Simulation summary

[HSE06] Ag2In4AsPTe4 (C222, No. 21) (remark: doubtful: it includes the strain energy of another functional's geometry): formation energy referenced to the I-4m2 phases of AgIn2AsTe2 and AgIn2PTe2 = -0.039 meV per atom